According to DFT-r2SCAN, the $\mathrm{Ga_{Si}}$ defect in beta-Y$_{2}$Si$_{2}$O$_{7}$ (with 25% gallium) has a net magnetic moment of the simulation cell (spin only) of 1 Bohr magnetons and a maximum local spin moment of 0.271 Bohr magnetons.

At the RPBE+D3 level, the $\mathrm{Ge_{P}}$ defect (next to 3 Al and 1 Ga) in Al1 As1 Ga2 P2 (P3m1, no. 156) (sublattice concentration 1/8) (remark: doubtful) shows a net magnetic moment of the simulation cell (spin only) of 0.085 Bohr magnetons and a maximum local spin moment of 0.008 Bohr magnetons.

At the DFT-PBE level, the $\mathrm{As_{C}}$ defect in zinc blende TiC (sublattice concentration 1/16) (remark: doubtful: the moment doesn't fit the electron count, so bands are partly filled on this k-mesh) shows a net magnetic moment of the simulation cell (spin only) of 0.507 Bohr magnetons and a maximum local spin moment of 0.031 Bohr magnetons.

According to AM05, the $\mathrm{C_{N}}$ defect (next to 2 In, 2 Sc and 2 Y) in In1 N4 Sc2 Y1 (Pmmm, no. 47) (sublattice concentration 1/16) (remark: doubtful: the moment doesn't fit the electron count, so bands are partly filled on this k-mesh) has a net magnetic moment of the simulation cell (spin only) of 0.615 Bohr magnetons and a maximum local spin moment of 0.119 Bohr magnetons.

According to DFT (LDA), the $\mathrm{N_{O}}$ defect (site 2 of 3) in beta-MgSO$_{4}$ (with 6.25% nitrogen) has a net magnetic moment of the simulation cell (spin only) of 1 Bohr magnetons and a maximum local spin moment of 0.625 Bohr magnetons.

At the SCAN level, the $\mathrm{V_{Na}}$[0] defect in F3 Li1 Na2 (P$\bar{3}$m1, no. 164) (cell size N$_{atoms}$ = 24) shows a net magnetic moment of the simulation cell (spin only) of 1 Bohr magnetons and a maximum local spin moment of 0.124 Bohr magnetons.

According to DFT-PBEsol, the $\mathrm{V_{P}}$[0] defect (site 1 of 2) in Mg1 O8 P2 Si1 (Amm2, no. 38) (cell size N$_{atoms}$ = 24) (remark: doubtful: the moment doesn't fit the electron count, so bands are partly filled on this k-mesh) has a net magnetic moment of the simulation cell (spin only) of 1.997 Bohr magnetons and a maximum local spin moment of 0.754 Bohr magnetons.

According to DFT (LDA), the $\mathrm{N_{O}}$ defect (site 5 of 5) in Nb1 O5 V1 (Cc, no. 9) (with 10% nitrogen) has a net magnetic moment of the simulation cell (spin only) of 1 Bohr magnetons and a maximum local spin moment of 0.255 Bohr magnetons.

According to DFT-r2SCAN, the $\mathrm{Al_{Pb}}$ defect (next to 3 S and 3 Te) in Pb3 S1 Se1 Te1 (P3m1, no. 156) (sublattice concentration 1/12) (remark: doubtful: the moment doesn't fit the electron count, so bands are partly filled on this k-mesh) has a net magnetic moment of the simulation cell (spin only) of 0.775 Bohr magnetons and a maximum local spin moment of 0.085 Bohr magnetons.

At the mBJ level, a neutral Li interstitial in Zr3HfO8 (Amm2) (24-atom cell) shows a net magnetic moment of the simulation cell (spin only) of 1 Bohr magnetons and a maximum local spin moment of 0.159 Bohr magnetons.

According to PBEsol+D3(BJ), the $\mathrm{Bi_{S}}$ defect (site 1 of 4) in Ga1 S1 (P6$_{3}$mc, no. 186) (sublattice concentration 1/24) (remark: doubtful: the moment doesn't fit the electron count, so bands are partly filled on this k-mesh) has a net magnetic moment of the simulation cell (spin only) of 0.750 Bohr magnetons and a maximum local spin moment of 0.153 Bohr magnetons.

According to LDA (VWN), the $\mathrm{N_{O}}$ defect (site 4 of 4) in ordered Cd$_{0.25}$Zn$_{0.75}$O (R3m, no. 160) (with 25% nitrogen) (remark: doubtful) has a net magnetic moment of the simulation cell (spin only) of 0.128 Bohr magnetons and a maximum local spin moment of 0.051 Bohr magnetons.

At the DFT-PBEsol level, the $\mathrm{Ta_{Hf}}$ defect in ordered Hf$_{0.5}$Ti$_{0.5}$O$_{2}$ (C2/m, no. 12) (sublattice concentration 1/6) (remark: doubtful) shows a net magnetic moment of the simulation cell (spin only) of 0.352 Bohr magnetons and a maximum local spin moment of 0.110 Bohr magnetons.

According to DFT-PBEsol, the $\mathrm{V_{Ga}}$[0] defect (site 1 of 2) in Cd1 Ga2 Ge1 N4 (I$\bar{4}$, no. 82) (cell size N$_{atoms}$ = 32) (remark: doubtful) has a net magnetic moment of the simulation cell (spin only) of 0.998 Bohr magnetons.

At the DFT-PBE level, the $\mathrm{N_{O}}$ defect (site 2 of 3) in moganite (SiO$_{2}$) (with 8.33% nitrogen) shows a net magnetic moment of the simulation cell (spin only) of 1 Bohr magnetons and a maximum local spin moment of 0.285 Bohr magnetons.

According to optB88-vdW, the $\mathrm{V_{Pb}}$[0] defect in Cd1 Pb1 S1 Se1 (R3m, no. 160) (cell size N$_{atoms}$ = 28) (remark: doubtful) has a net magnetic moment of the simulation cell (spin only) of 0.378 Bohr magnetons and a maximum local spin moment of 0.038 Bohr magnetons.